First-principles data

[GFN1-xTB (tight binding)] ordered Sn0.25Ge0.75 in P3m1, #156: volume = 26.2 Å³/atom